| Formula | Space group | Case | Functional | Result |
|---|---|---|---|---|
| ScAsTe3 | C2/m | temperature: 300 | Boltzmann equation in r2SCAN+rVV10 | isotropic average of the lattice thermal conductivity tensor at 300 K (Boltzmann transport, r2SCAN meta-GGA) 1.85 W/mK; lowest directional κL at 300 K (r2SCAN, phonon BTE) 0.78 W/mK; ratio of maximum to minimum directional lattice thermal conductivity at 300 K from the Boltzmann transport equation with the r2SCAN functional 4.76; ⟨Γ/ω⟩ (phonon BTE, r2SCAN, 300 K) 1.72 %; relative coherence contribution to the lattice thermal conductivity at 300 K (BTE, r2SCAN) 3.71 % |
| Ba4SbNSe | I4mm | temperature: 300 | Boltzmann equation in PET-MAD, on a structure that the potential relaxed and DFT didn't | relative weight of the Wigner coherence term in κ_lat at 300 K (BTE with an ML interatomic potential) 14.91 %; four-phonon scattering fraction for heat-carrying phonons at 300 K (BTE, MLIP) 12.8 %; κ-weighted median phonon MFP (MLIP, BTE, 300 K) 3.5 nm; lattice thermal conductivity along the a axis at 300 K from the Boltzmann transport equation with a machine learning interatomic potential 1.04 W/mK; lattice thermal conductivity κb at 300 K from BTE calculations with an ML potential 1.04 W/mK; lattice thermal conductivity κL in the c direction at 300 K from the phonon BTE with a machine learning interatomic potential 0.57 W/mK |